Computed values

1. Ga<sub>2</sub>Sn<sub>2</sub>Ge (space group I-4): r²SCAN+rVV10, from the Fermi surface average plasma frequency 3.67 eV
2. cadmium diarsenide (space group P4<sub>1</sub>2<sub>1</sub>2), temperature: 300, bands: hse06, doping: 20: r²SCAN's bands fitted to HSE06's (with spin-orbit coupling) signed HSE06+SOC energy gap of the underlying bands (negative = overlap) 1.51 eV